Al2SiTe (I-42d) | r²SCAN+rVV10 | heat of formation -0.18 eV per atom
intermetallic Co13Ga3 (Amm2), isolated Mg impurity | r2SCAN meta-GGA | ΔH_sol(Mg) 0.35 eV | ΔH_sol(Mg) at saturation 0.59 eV | volume change per Mg solute atom 2.4 Å³